Calculated properties

When the reaction CHOH* → COH* + H* on Mo/N-terminated β-Mo2N(001) is calculated with rev-vdW-DF2 (remark: not checked against measurements; the program warned about an electronic state), the reaction energy with each species adsorbed separately is -0.55 eV.
We ran RPBE on r²SCAN geometries on one impact of a neutral 25 eV He atom on clean W(100) (incident along the normal, on a line that passes 0.42 Å from W at the top and 1.76 Å from W 1.5 Å below the top, slab at 0 K, at the moment of the greatest force on the projectile) (remark: not checked against measurements; one trajectory, not a mean) and found that its potential energy relative to the slab at rest and the projectile at infinity is 21.59 eV.
When an adatom of lithium on the L12 Al3Li(110) surface terminated by both aluminum and lithium (top atoms shifted to the lowest form found in the cut's own cell) is calculated with r²SCAN (remark: this method missed its lab check on pure metals' adatoms; this form of the face wouldn't be stable in equilibrium), the energy barrier to migration parallel to [001] is 0.55 eV and the activation energy for migration across [001] is 0.55 eV.
We ran LAK + Boltzmann transport with a constant mean free path on LaIrGe [I41md] (r2SCAN structure) (remark: the same calculation in r2SCAN missed its lab check) and found that its apparent Hall density at T = 295 K based on the magnitude of the average RH is 2.01 ×10²² cm⁻³ and its μ_Hall/ℓ (T = 295 K, MFP ℓ in nm) is 0.878 cm2/V·s.
We ran LC-ωPBE-D3(BJ)/SMD//B3LYP-D4 on the aqueous cleavage of the Si-O bond of SiF3-OSi(CH3)3 (a cluster model of a silylated oxide or low-k film) by acid hydrolysis with H3O⁺ (3 further explicit waters, etchant at 1 mol/L, associative path) (remark: this method missed its lab check; a structure keeps a stray imaginary mode) and found that its free energy of adduct intermediate IM3 with respect to the isolated reactants at 25 °C is 53.2 kJ/mol.
We ran RPBE ΔSCF on r²SCAN+rVV10 geometries on an O atom (bonded to C and 2 Al; one of 2 alike) of gaseous isopropoxodimethylaluminium dimer ([AlMe2(OiPr)]2) (isolated molecule) (remark: its lab check passed, but lacked some of these elements) and found that its O 1s CEBE (vs. vacuum, calibrated to one measured line) is 537.62 eV and its XPS chemical shift of O 1s vs. O bonded to 2 H in H2O(g) is -2.28 eV.
When a surface Ni atom (bonded to 4 Si, and to Mg of the adsorbate; level with the adsorbate-free surface's top heavy atom) beside intact adsorbed MgCp2 on bare NiSi (010) substrate (Pnma axes, b < a, c) (coverage 0.89 per nm²) is calculated with RPBE ΔSCF on r²SCAN+rVV10 geometries (remark: its lab check passed, but had no case like this; the thin slab distorts; the surface is metastable, as it has a lower form; partly dissociated, with a bond stretched by over 18%; at best metastable, as a reacted form is lower), the XPS chemical shift of Ni 2p3/2 from the substrate component is -0.67 eV.
When the C–C complex (CO–CO) in α-alumina (charge -2, atom: Al with 3 O at 1.83 to 1.92 Å and 2 C at 1.86 to 1.93 Å, 1.9 Å from the defect) is calculated with HSE06 ΔSCF on r²SCAN geometries (remark: such values missed their lab check, which had only other elements), the binding-energy shift of the Al 2p photoemission peak from its position in the defect-free material is -2.83 eV.
We ran r²SCAN on a Zn atom (bonded to 4 O; 2.35 Å from the defect) at interstitial H (charge +1; as a hydroxyl; nearest metals Zn at 2.3 Å, Zn at 2.4 Å, In at 2.4 Å, Zn at 2.4 Å and In at 2.8 Å) in a-In-Zn-O (cation ratio In:Zn = 1:2) (remark: not checked against measurements; a learned potential made the glass; without the cell's charged background, about 0.2 eV higher per unit of positive charge; with the core hole its sign may differ) and found that its initial-state Zn 1s core-level shift (CLS) from the mean Zn binding energy in the defect-free film is -0.14 eV and its Zn 1s binding energy shift without final-state effects, relative to the same atom in the absence of the defect is 0.03 eV.
We ran RPBE//rev-vdW-DF2 on a SiF adlayer on the Si-terminated IrSi(011) surface (axes b < a < c) (1.57 nm² cell) (remark: not checked against measurements) and found that its adlayer energy of formation normalized per adsorbate, 0.6 adsorbates per nm², reference gases HF, SiH4 and H2 is -1.80 eV, its adlayer energy of formation normalized per adsorbate, 2.5 adsorbates per nm², reference gases HF, SiH4 and H2 is -1.97 eV, its adlayer energy of formation normalized per adsorbate, 5.1 adsorbates per nm², reference gases HF, SiH4 and H2 is -1.88 eV, its adlayer energy of formation normalized per adsorbate, 5.7 adsorbates per nm², reference gases HF, SiH4 and H2 is -1.75 eV, its adlayer energy of formation normalized per adsorbate, 6.4 adsorbates per nm², reference gases HF, SiH4 and H2 is -1.64 eV and its adlayer energy of formation normalized per adsorbate, 7.6 adsorbates per nm², reference gases HF, SiH4 and H2 is -1.40 eV.
We ran ωB97M-V/SMD//B3LYP-D4 with no outer waters and a literature proton hydration energy on the acid–base equilibrium [Ce(HO2)(H2O)6]²⁺ ⇌ H⁺ + [Ce(HO2)(OH)(H2O)5]⁺ in aqueous medium (ligand, in any protonation state: peroxide) (remark: this method missed its lab check; the method's mean absolute error on like measurements is 4.1 log units) and found that its −log Ka at 25 °C is 9.6 and its standard Gibbs free energy of reaction at 25 °C is 54.6 kJ/mol.
We ran CCSD(T)//PBE0-D3(BJ) on the gas-phase reaction Ti(NHMe)(NMe2)3 → Ti(NMe2)3 + NHMe (remark: not checked against measurements) and found that its bond dissociation enthalpy at 298 K is 365.3 kJ/mol.
We ran B3LYP-D4/C-PCM on the first transition state in the aqueous cleavage of the Si-O bond of Si(CH3)(OH)2-OSi(OH)3 (a cluster model of a low-k organosilicate) by H3PO4 (3 further explicit waters, etchant at 1 mol/L, associative path; at this point: Si-O forms) and found that its silicon–oxygen separation along the bond to the leaving group is 1.672 Å, its absolute value of the imaginary frequency is 105 cm⁻¹, its length of the partially formed Si-O bond is 2.236 Å and its angle between the incoming and leaving groups at the reaction center is 82 deg.
We ran harmonic transition-state theory on rev-vdW-DF2 on the dissociation step *CHCC(CH)CHC → *CHCCHC + *CHC on the (10-15) facet of Ru (remark: this method missed its lab check on barriers) and found that its base-10 logarithm of the forward reaction rate constant in s⁻¹ at 200 °C is 9.7, its base-10 logarithm of the forward reaction rate constant in s⁻¹ at 300 °C is 10.4, its base-10 logarithm of the forward reaction rate constant in s⁻¹ at 400 °C is 10.8 and its log10(k_rev/s⁻¹) at 300 °C, per site at unit coverages is 1.9.
When a polar orthorhombic Hf0.5Zr0.5O2(001) thin film (space group Pca2_1) with silicon-terminated CoSi2(001) top and bottom electrodes shorted together (10 cation planes thick, ordered alloy, fluorite-type CoSi2 strained to fit the film, abrupt single-domain model, polarization counted from cubic fluorite) is calculated with r²SCAN+rVV10 (remark: the same calculation in HSE06 missed its lab check; the electrode is strained by up to 5.1%), the Φn (P pointing away from the interface) is 1.56 eV, the Φn (P pointing toward the interface) is 1.51 eV, the hole injection barrier at the electrode from which the polarization points away is 3.03 eV and the p-type SBH (polarization into the interface) is 3.08 eV.
We ran r²SCAN on HSE06 geometries on a N dopant on an O site (NO) in monoclinic zirconia (charge 0, spin 1/2, on the O site with 3 Zr at a mean 2.09 Å, about C1 symmetry, nucleus: O with 3 Zr at 2.04 to 2.17 Å, 2.79 Å from the atom with the most spin) (remark: this charge is never the stable one; in a test radical the isotropic part was over 25% off the all-electron value) and found that its ¹⁷O isotropic hyperfine coupling constant is -13.3 MHz and its ¹⁷O dipolar hyperfine coupling T (A∥ = a_iso + 2T) is -6.48 MHz.